Calculated properties

Crystal & Symmetry & System & Method & Remark & ΔE_f [eV] \\
\hline
Pb4 S3 Se2 Sn1 & Imm2, #44 & neutral antisite Pb on the Se sublattice (Pb_Se) (next to 6 Pb), 30-site supercell, all Δμ = 0 relative to the elemental phases & DFT-HSE06 & doubtful: it includes the strain energy of another functional's geometry & 3.35 \\
In3 Sc10 Te3 & P-62m, #189 & neutral Sc vacancy defect (Vac_Sc) (next to 3 In, 10 Sc and 2 Te), 32-site supercell, all Δμ = 0 relative to the elemental phases & DFT-r2SCAN & - & 2.42 \\
Au1 Nb2 Ti5 & I4/mmm, #139 & neutral Ti vacancy defect (Vac_Ti) (next to 2 Au, 4 Nb and 2 Ti), 32-site supercell, all Δμ = 0 relative to the elemental phases & DFT-HSE06 & doubtful: it includes the strain energy of another functional's geometry & 1.93 \\
Ga1 Pt6 Ta1 & P4/mmm, #123 & neutral Ta vacancy defect (Vac_Ta), 32-site supercell, all Δμ = 0 relative to the elemental phases & PET-OMat-S (machine-learned potential) & - & 2.91 \\
Au1 Nb1 Zr2 & P4/mmm, #123 & neutral antisite Au on the Nb sublattice (Au_Nb), 32-site supercell, all Δμ = 0 relative to the elemental phases & DFT-PBEsol & - & -0.78 \\
H2 O13 Ti6 & C2/m, #12 & neutral O vacancy defect (Vac_O) (site 4 of 7), 42-site supercell, all Δμ = 0 relative to the elemental phases & r2SCAN+D3(BJ) & doubtful: it includes the strain energy of another functional's geometry & 5.72 \\
Ca1 Ir4 Si2 & P42/mnm, #136 & neutral Ir vacancy defect (Vac_Ir), 28-site supercell, all Δμ = 0 relative to the elemental phases & PET-MAD-S 1.6 (machine-learned potential) & - & 1.86 \\
As1 P3 & R3, #146 & neutral native P interstitial (P_i), 36-atom supercell, P-rich conditions & DFT-HSE06 & doubtful: it includes the strain energy of another functional's geometry & 2.40 \\
NiSe (nickel(II) selenide) & P-3m1, #164 & neutral Ni vacancy defect (Vac_Ni), 36-atom supercell, Ni-rich conditions & rVV10 & - & 0.80 \\
Ta2NbWS8 & P3m1 & neutral W vacancy, 48-atom cell, from the pure elements & r2SCAN+SOC & doubtful: it includes the strain energy of another functional's geometry & 5.96 \\
Nb1 Pt2 Sc1 Sn2 & Pmn21, #31 & neutral Sc vacancy defect (Vac_Sc), 24-site supercell, all Δμ = 0 relative to the elemental phases & SevenNet-0 (machine-learned potential) & - & 2.62 \\
F6 Fr1 Mn1 Rb1 & F-43m, #216 & neutral Fr vacancy defect (Vac_Fr), 36-site supercell, all Δμ = 0 relative to the elemental phases & DFT-r2SCAN & - & 7.06 \\
Nb3CN2 & P-6m2 & neutral Nb vacancy (site 3 of 3), 48-atom cell, from the pure elements & DFT-PBEsol & - & 4.44 \\
Al1 B1 Ga1 N3 & P21, #4 & neutral Ga vacancy defect (Vac_Ga), 36-site supercell, all Δμ = 0 relative to the elemental phases & DFT (LDA) & doubtful: it includes the strain energy of another functional's geometry & 6.57 \\
Sb3 Sc1 Se3 Te3 & Cm, #8 & neutral native Se interstitial (Se_i), 30-site supercell, all Δμ = 0 relative to the elemental phases & rVV10 & - & 1.42 \\
O12 Sr4 Ta1 Ti3 & Im-3m, #229 & neutral Sr vacancy defect (Vac_Sr), 40-site supercell, all Δμ = 0 relative to the elemental phases & DFT-PBEsol & - & 3.84 \\
ordered Ga0.125Al0.875N & Fmm2, #42 & neutral N vacancy defect (Vac_N) (site 2 of 5), 64-site supercell, all Δμ = 0 relative to the elemental phases & DFT-r2SCAN & - & 4.91 \\
elpasolite Cs2NaSbCl6 & - & neutral interstitial Li atom (Li_i), 30-site supercell, all Δμ = 0 relative to the elemental phases & DFT-HSE06 & - & -0.75 \\
Ca1 Cl2 I2 Rb2 & I4/mmm, #139 & neutral antisite Rb on the Ca sublattice (Rb_Ca), 35-site supercell, all Δμ = 0 relative to the elemental phases & PET-OMat-S (machine-learned potential) & - & 2.79 \\
Cd2 Mg1 S3 & P3m1, #156 & neutral Cd vacancy defect (Vac_Cd) (site 1 of 2), 24-site supercell, all Δμ = 0 relative to the elemental phases & r2SCAN+D4 & doubtful: it includes the strain energy of another functional's geometry & 4.68 \\
Ag1 Au1 Sn1 & F-43m, #216 & neutral Sn vacancy defect (Vac_Sn), 24-site supercell, all Δμ = 0 relative to the elemental phases & DFT-PBEsol & doubtful & 2.26 \\
Ba2SiSSe3 & P21/m & neutral Se vacancy (site 2 of 2), 28-atom cell, from the pure elements & DFT-HSE06 & doubtful: it includes the strain energy of another functional's geometry & 2.58 \\
Co1 In5 Yb1 & P4/mmm, #123 & neutral native Co interstitial (Co_i), 28-site supercell, all Δμ = 0 relative to the elemental phases & DFT-HSE06 & doubtful: it includes the strain energy of another functional's geometry & -0.63 \\
Ir1 Ni1 Si1 & P4/nmm, #129 & neutral antisite Ir on the Ni sublattice (Ir_Ni), 24-site supercell, all Δμ = 0 relative to the elemental phases & MACE-MPA-0 (machine-learned potential) & - & 0.55 \\
As1 In7 P1 Sb5 & P1, #1 & neutral In vacancy defect (Vac_In) (site 2 of 7), 28-site supercell, all Δμ = 0 relative to the elemental phases & mBEEF & doubtful: it includes the strain energy of another functional's geometry & 2.90 \\
Ga2 S1 Se2 & I41md, #109 & neutral Se vacancy defect (Vac_Se), 30-site supercell, all Δμ = 0 relative to the elemental phases & DFT-PBEsol & - & 1.85 \\
Ca3 Ir2 Si4 & C2/m, #12 & neutral native Ir interstitial (Ir_i), 27-site supercell, all Δμ = 0 relative to the elemental phases & DFT-PBEsol & - & 0.95 \\
Au1 Ca2 Ge4 Pt3 & P-4m2, #115 & neutral interstitial B atom (B_i), 30-site supercell, all Δμ = 0 relative to the elemental phases & PET-OMAD-S (machine-learned potential) & doubtful & 1.94 \\
MnS2 (manganese disulfide) & - & neutral S vacancy defect (Vac_S) in a sheet, 36-atom supercell, Mn-rich conditions & DFT-PBEsol & - & 0.72 \\
Y5Ag2In & I4/mcm & neutral O interstitial, 32-atom cell, from the pure elements & MACE-MPA-0 (machine-learned potential) & - & -6.55 \\
Nb2TiC3 & C2/m & neutral Ti-on-Nb antisite (site 2 of 3), 36-atom cell, from the pure elements & r2SCAN+SOC & doubtful: it includes the strain energy of another functional's geometry & -0.77 \\
As2 La6 P3 Se1 & P-1, #2 & neutral interstitial H atom (H_i), 36-site supercell, all Δμ = 0 relative to the elemental phases & DFT-r2SCAN & - & 0.20 \\